Calculated properties

When an ordered monolayer of the thiol C18H38S (R-SH → RS* + ½ H2, R = octadecyl) on pristine (100) facet of Cu is calculated with BEEF-vdW on rev-vdW-DF2 geometries (remark: this kind of calculation missed its lab check; without the metal adatoms that real thiolates bind), the optimal packing density among 3.94, 4.51 and 5.26 (lowest energy per molecule) is 4.51 molecules/nm².